SiH2Cl2* → SiHCl2* + H* on CoSi(100) (Co/Si-terminated) with 3.2 nm⁻² of preadsorbed N,N'-dimethylacetamidinate, 1.56 nm² cell, Me-amd: N,N'-dimethylacetamidinate; harmonic transition-state theory on rev-vdW-DF2 (remark: this method missed its lab check on clean surfaces' barriers; it may split as it lands; the layer has a lower arrangement that the search missed; only an estimate, as no saddle converged); log10 of the forward rate constant in s⁻¹ at 200 °C: 11.8; log10 of the forward rate constant in s⁻¹ at 300 °C: 11.6; log10 of the forward rate constant in s⁻¹ at 400 °C: 11.5
A-type La2O3, Au(i), lowest-energy state along the hop path; DFT-HSE06 (remark: a rival form or path lies close; not checked against measurements); relaxation volume for q = +1, EF at the VBM: 30.7 Å3; relaxation volume for q = +1, EF at the CBM: 31.5 Å3
TiN(111) slab capped by a complete layer of NH in place of the next N plane, adsorbed product of the step N-H* + ZrCl4 → N-ZrCl3* + HCl, θ = 1.08 nm⁻²; r2SCAN on r2SCAN+rVV10 geometries (remark: an idealized termination; the product may have lower forms); Φ_(surface+adsorbate): 5.24 eV
single zirconium adatom at an A-type step, with its square microfacet, on Ir(111); transition-state theory on r2SCAN+rVV10 (remark: this method missed its lab check on barriers); hopping rate per path for step descent at 25 °C: 0.038 s⁻¹; hopping rate per path for step descent at 100 °C: 23 s⁻¹; hopping rate per path for step descent at 250 °C: 33000 s⁻¹; hopping rate per path for step descent at 400 °C: 1.9e+06 s⁻¹